First-principles data

| formula | space group | case | theory | remark | electron work function [eV] | expt. |
|---|---|---|---|---|---|---|
| Ti₂MoAl₃ | - | thin (100)-oriented layer, ~8 Å thick, indexed on the ordered crystal's axes, outermost Al replaced by Ge | DFT (PBEsol) | - | 3.7 | - |
| Y₂CuO₄(1 1 0) | Cmce | 12.3 Å thick film | HSE06 hybrid DFT | - | 4.8 | - |
| β-BiFeO₃(0 0 1) | Pnma | 8.1 Å thick film | DFT (PBEsol) | not the ground state | 4.7 | BiFeO3 (R3c): work function = 4.8 eV |
| WCo2Ni | - | (100) film, about 9 Å thick ({110} on the underlying tetragonal axes), with Fe for the outermost Co | DFT (PBEsol) | - | 4.9 | - |
| TaIrZn2 | F-43m | (110) surface, 10.9 Å film | DFT (PBEsol) | - | 4.7 | - |
| Co₂Ni₃Cu(0001) | P3̄m1 | 12.1 Å thick film | DFT (PBEsol) | - | 5.1 | - |
| CoPt3 | R-3m | (11-20) surface, 4.1 Å film | HSE06 hybrid DFT | - | 4.7 | - |
| MnNiCu₂(1 0 0) | I4/mmm | 7.0 Å thick film | HSE12s | - | 3.9 | - |
| Ir2PdSn4 | R-3m | (10-11) surface, 3.6 Å film | vdW-DF | - | 4.1 | - |
| SrMnNiGe2 | I-4m2 | (100) surface, 8.3 Å film | r2SCAN meta-GGA | - | 3.9 | - |
| Pt₄S₅Te₃ | Pm | two-dimensional (2D) nanosheet, 2-layer-thick film | DFT-LDA | doubtful | 4.7 | - |
| Pt₅Zn₄Ga(1 0 1) | P4/mmm | 5.6 Å thick film | r2SCAN meta-GGA | - | 4.5 | - |
| Ni₂Ga₂Al(112̄0) | P3̄m1 | 6.0 Å thick film | r2SCAN meta-GGA | - | 4.8 | - |
| Ta₅Nb₄Pt | - | thin (110)-oriented layer, ≈9-Å-thick layer, film plane {110} in the underlying cubic frame, outermost Nb exchanged for V | HSE06 hybrid DFT | - | 4.6 | - |
| ScPtSn | - | (110) film, about 9 Å thick, with Au for the outermost Pt | DFT (PBEsol) | - | 4.2 | - |
| Mg2IrZn2 | C2/c | (001) surface, 13.2 Å film | BLYP | - | 3.0 | - |